Calculated properties

When the band of the Si-P stretch of PH2 bonded to Si (mixed with the motion of the slab's own bonds; one mode per cell) at the reacting site after the step PH3(g) → PH2* + H* (at an adatom and the nearest rest atom (bare Si and bare Si)) on clean Si(111)-2×2 with adatoms (1.5 nm² cell) is calculated with rev-vdW-DF2 (remark: the product may have lower forms), the harmonic vibrational frequency is 442 cm-1.
We ran rev-vdW-DF2 on the band of the bend of OH bonded to Si (the higher in wavenumber of 2 such; one mode per cell) at the reacting site after the step O-HfCl3* + NH3 → O-HfCl2(NH2)* + HCl (earlier: HfCl4 binds at O-H and loses Cl as HCl) on α-cristobalite SiO2(101) with 4.9 single silanols per nm² (1.6 nm² cell) (remark: such values missed their lab check in r2SCAN+rVV10; the product may have lower forms) and found that its harmonic vibrational frequency is 1141 cm-1.